Computed values

Formula & Symmetry & Case & Method & Result \\
\hline
monoclinic MnZnS$_2$ & Cm & +1% biaxial strain in the (001) plane & DFT-PBEsol & net moment 0.0 μB per atom \\
HfSn$_2$S$_5$Se & - & 2D sheet & DFT-PBE & theoretical band gap 0.6 eV \\
trigonal TaSiC$_2$ & P3m1 & -0.5% biaxial strain in the (0001) plane & DFT-PBE & volume 12 Å³ per atom \\
rhombohedral TaVMoC$_2$ & R3m & +1.5% uniaxial strain along [1-100] & DFT-r2SCAN & density of states within about 0.2 eV of the Fermi level 0.625 states/eV per atom; energy relative to the unstrained cell 2.727 meV/atom; uniaxial stress, positive in tension 5.136 GPa \\
orthorhombic La$_4$AgCrO$_8$ & Cmmm & - & DFT-r2SCAN & largest spin moment on one atom 2.790 μB \\
orthorhombic Ta$_2$AsP & Imm2 & -1.5% biaxial strain in the (001) plane & DFT-PBE & theoretical band gap 0.0 eV \\
ZrTa3Si4 & Pm & - & DFT-r2SCAN & volume 16 Å³ per atom \\
TaMnB4 & Pmmm & - & DFT-PBE & volume 9 Å³ per atom \\